DFT results

- rhombohedral Sn5ZnS3Se3 (R3): TASK hole effective mass (harmonic mean over directions) 0.393 m₀